crystal & symmetry & case & theory & remark & result \\
\hline
bare AlN(10-10) & - & ordered monolayer of the thiol C11H25NS (R-SH → RS* + H*, R = 11-aminoundecyl, H* on a surface anion) & rev-vdW-DF2 & this kind of calculation missed its lab check & surface density that minimises the energy per adsorbed molecule (2.59, 3.24 and 4.32 compared) 3.24 molecules/nm² \\
*H2O + *F → *HF + *OH on Ir(100) & - & - & harmonic transition-state theory on rev-vdW-DF2 & this method missed its lab check on barriers; a lower minimum than the products' lies just after the saddle & log10(k_rev/s⁻¹) at 300 °C, per site at unit coverages 11.6 \\
one Fe interstitial in FSG (SiOF) with 7% F & - & ground-state site in each structural model, averaged over models & r2SCAN & not checked against measurements; the glass is a bond-switching model; inside a band & (3+/2+) charge transition level above the VBM -1.34 eV \\
amorphous SiO2 surface with OH at an areal density of 4.1 nm⁻² & - & O atom (in a molecule with no bond to the surface; bonded to H and C; accepting 2 H bonds from O, donating an H bond to O) of intact adsorbed tBuOH, surface concentration Γ = 0.69 nm⁻² & r2SCAN on r2SCAN+rVV10 geometries & one small patch, and a learned potential made the glass; the surface is metastable, as it has a lower form & Bader atomic charge q(O) in the electronic ground state -1.20 e; Bader charge of O with the core hole (hole charge included) -0.81 e; number of electrons gained by the adsorbate on core-hole formation from Bader analysis, which overestimates the charge transfer 0.12 \\
tetragonal TiSrO3 & I4/mcm, no. 140 & Ir_Ti, charge +1, spin 1, about C1 symmetry, nucleus: O with 1 Ir at 1.89 Å, 1 Ti at 2.11 Å and 3 Sr at 2.68 to 2.79 Å, 1.89 Å from the atom with the most spin & DD-PBE0 on HSE06 geometries & some of the distortion may be the host's own & ¹⁷O isotropic hyperfine coupling constant -7.58 MHz; ¹⁷O anisotropic HFCC A_aniso (A∥ = A_iso + 2A_aniso) 10.7 MHz; quadrupolar coupling constant χ of oxygen-17 -3.96 MHz; ∫(ρ↑ − ρ↓) dV over the atom's Voronoi cell 0.260 electrons \\
amorphous Ga-Zn oxide (Ga:Zn = 1:5) & - & Zn atom (with a share of the trapped electrons; neighbours O at 1.94, 1.98 and 2.46 Å; nearest metal Ga at 2.42 Å; 1.51 Å from the defect) at an O vacancy with one H 2.8 Å away (charge -1; as H on metal; the missing O was bonded to 1 Ga and 2 Zn; the metals nearest to the vacant site are Zn at 1.5 Å, Ga at 1.6 Å, Zn at 1.9 Å, Zn at 3.2 Å and Zn at 3.5 Å) & r2SCAN & a learned potential made the glass; metals trap two of the electrons, and in HSE06 such forms are almost never as stable as charge +1 & gain ΔNs in sphere-integrated s-state occupation, referenced to the same atom in the defect-free system 0.08 \\
reaction Rh(acac)(CO)2* + O* → Rh(acac)(CO)* + CO2* on Rh(100) & - & acac: acetylacetonate & rev-vdW-DF2 & this method missed its lab check & activation energy Ea (reference: reactants adsorbed separately) 1.71 eV \\
As vacancy near the heterointerface of Al0.25Ga0.75As grown pseudomorphically on GaAs(001) & - & 5.0 Å into the Al0.25Ga0.75As from interface 1, at a site bonded to 1 Al + 3 Ga, Fermi level at the VBM of GaAs, against grey As & HSE06 & one site in one model; the defect moves or rebonds away from this site; not converged with the cell's size; not checked against measurements & formation energy, charge state -3 6.59 eV \\